DFT results

According to RPBE on rescaled PBEsol geometries, atomic H_ads on the (110) face of intermetallic RuAl (space group Pm-3m) (bulk-terminated stepped (5 4 -1) surface, step edge along [1-11], terrace width 10.9 Å, one H per 10.3 Å of step length, step site coordinated to 1 Ru at the foot of the step and 1 Ru on the terrace) (remark: not checked against measurements) has an energy relative to the best terrace site, lower of 2 distinct values of 0.04 eV and an energy relative to the most stable terrace site (higher of 2 distinct values) of 0.05 eV.
According to r2SCAN+rVV10 on rescaled PBEsol geometries, adsorbed atomic C on the (100) surface of TiN (space group Fm-3m) (unreconstructed, with the step along [010], on the vicinal (501) surface with terraces 10.5 Å wide, one C per 8.4 Å of step, with C in the terrace's middle, bonded to 1 N of the terrace) (remark: not checked against measurements; a single point with large forces left, so relaxing it would change the energy; the surface rearranges with the guest at the step, so a lower structure may exist) has an E − E(most stable terrace site) of 0.01 eV.
According to DFT-PBEsol, atomic F_ads on the (110) face of intermetallic NiAl (space group Pm-3m) ((5 4 -1) vicinal without reconstruction, 10.5 Å wide terraces separated by steps running along [1-11], step-bound F with 1-fold coordination to edge Al, F–F spacing 9.9 Å along the step) (remark: not checked against measurements) has an E − E(most stable terrace site) of -0.57 eV.
According to DFT-PBEsol, atomic Cl_ads on the (111) face of Al (space group Fm-3m) (step-bound Cl* with 1 Al of the edge row in its first shell, 1 Cl* per 8.5 Å of close-packed B step (triangular microfacet), unreconstructed vicinal (332), 13.1 Å terraces) (remark: not checked against measurements) has an E − E(most stable terrace site) of -0.36 eV.
According to DFT-PBEsol, adsorbed atomic Si on the (0001) surface of Ru (space group P63/mmc) (unreconstructed, with the A step (close-packed, with a square microfacet), on the vicinal (01-19) surface with terraces 10.5 Å wide on average, between A and B steps in turn, one Si per 8.1 Å of step, with Si at the step, bonded to 2 Ru of the step's foot, 2 Ru of the step's edge and 1 Ru of the terrace) (remark: not checked against measurements) has an E − E(most stable terrace site) of -1.21 eV.
At the r2SCAN+rVV10 on rescaled PBEsol geometries level, atomic Br_ads on the (110) face of Mo (space group Im-3m) (Br adsorbed at the step and coordinated to 2 Mo in the edge row and 1 Mo in the terrace, on unreconstructed stepped (5 4 -1) with 11.5 Å terraces and steps parallel to [1-11], one Br every 8.1 Å along the step) (remark: not checked against measurements) shows an E − E(most stable terrace site) of -0.10 eV.